Calculated properties

* Mn4AlSnGe (P4/nmm): r2SCAN energy of formation -0.10 eV/atom